{"formula": "orthorhombic zirconium cobalt germanide (ZrCoGe3)", "sg": "Cmmm, no. 65", "xc": "r2SCAN meta-GGA", "E_form [eV per atom]": -0.36}